DFT results

| compound | case | functional | remark | gas-phase electronic contribution to the activation free energy at 25 °C [kJ mol⁻¹] | contribution of implicit solvation to the free energy of activation at 25 °C [kJ mol⁻¹] | zero-point correction to the Gibbs free energy barrier at 25 °C [kJ mol⁻¹] | thermal correction to ΔH‡ at 25 °C (ZPE not included) [kJ mol⁻¹] | −TΔS‡ at 25 °C [kJ mol⁻¹] |
|---|---|---|---|---|---|---|---|---|
| F⁻-induced Si–Si bond scission in the silicon model cluster SiF3–Si(OH)3 in water | associative attack at 1 molar etchant, with 3 more water molecules included explicitly | ωB97M-V/SMD//B3LYP-D4 | this method missed its lab check | 82.3 | 3.7 | 0.8 | -3.0 | 6.2 |
| the aqueous cleavage of the Ta-O bond of TaO(OH)2-OTaO(OH)2 (a cluster model of Ta2O5) by oxalic acid | 3 further explicit waters, etchant at 1 mol/L, a path on which the metal first binds the new group | ωB97M-V/SMD//B3LYP-D4 | this method missed its lab check; the metal has fewer neighbors than in many solids, so may react far more easily than its film; the metal may hold too few waters; ωB97M-V's barriers on metals are below measured ones; forms with a further bridge, which can be much lower, were left out | 82.5 | -24.3 | 1.7 | -2.2 | 3.6 |
| wet-etch step in which H3PO4 in water breaks the Ge-O bond of Ge(OH)3-OSiH3 (cluster model of the oxide formed on SiGe) | associative attack at 1 molar etchant, with 4 more water molecules included explicitly | ωB97M-V/SMD//B3LYP-D4 | this method missed its lab check | -48.3 | 22.8 | 10.7 | -4.8 | 68.8 |
| Si-Si bond oxidation of SiH3-SiH3 (silicon cluster model) by HO2⁻ in aqueous solution | oxidation via a stepwise pathway, no additional explicit solvent water, etchant at 1 M | ωB97M-V/SMD//B3LYP-D4 | this method missed its lab check; with so few waters the barrier may be far off | -47.7 | 40.7 | 4.3 | 1.5 | 31.3 |